LiGdPt₂P₂ in P3̄m1, trigonal, (112̄1)-oriented surface by RPBE → barrier to splitting adsorbed N2 in RPBE 2.25 eV, barrier to splitting gaseous N2 in RPBE 2.06 eV, energy of N2's fragments side by side in RPBE -0.15 eV, transition-state energy for splitting N2 in RPBE 2.06 eV, adsorption energy of whole N2 in RPBE -0.19 eV
YPdAl₂ in Cmcm, orthorhombic, (010)-oriented surface by RPBE (remark: on (010), nearest to Al) → barrier to splitting adsorbed N2 in RPBE 0.44 eV, energy of N2's fragments side by side in RPBE -1.96 eV
TbNiAl2 in Cmcm, (010) surface by RPBE (remark: on (010), nearest to Al) → barrier to splitting adsorbed N2 in RPBE 0.50 eV, energy of N2's fragments side by side in RPBE -1.80 eV
La₃Pd₄Zn₄ in Immm, orthorhombic, (011)-oriented surface by RPBE → barrier to splitting adsorbed N2 in RPBE 1.59 eV, barrier to splitting gaseous N2 in RPBE 1.42 eV, energy of N2's fragments side by side in RPBE -0.67 eV, transition-state energy for splitting N2 in RPBE 1.42 eV, adsorption energy of whole N2 in RPBE -0.17 eV
Tb2Pd2Pb in P4/mbm, (201) surface by RPBE → barrier to splitting adsorbed N2 in RPBE 1.84 eV, barrier to splitting gaseous N2 in RPBE 1.67 eV, transition-state energy for splitting N2 in RPBE 1.67 eV, adsorption energy of whole N2 in RPBE -0.17 eV
Tb₂Ni₂Ir₂As₃ in I4̄m2, tetragonal, (001)-oriented surface by RPBE → barrier to splitting adsorbed N2 in RPBE 2.71 eV, barrier to splitting gaseous N2 in RPBE 2.45 eV, energy of N2's fragments side by side in RPBE 1.82 eV, transition-state energy for splitting N2 in RPBE 2.45 eV, adsorption energy of whole N2 in RPBE -0.26 eV
TiMoRu₂As₂ in P2₁/m, monoclinic, (010)-oriented surface by RPBE (remark: on (010), nearest to Mo and Ti) → barrier to splitting adsorbed N2 in RPBE 0.91 eV
GdPtGe in Pnma, orthorhombic, (010)-oriented surface by RPBE → barrier to splitting adsorbed N2 in RPBE 1.54 eV, barrier to splitting gaseous N2 in RPBE 1.32 eV, energy of N2's fragments side by side in RPBE -0.53 eV, transition-state energy for splitting N2 in RPBE 1.32 eV, adsorption energy of whole N2 in RPBE -0.22 eV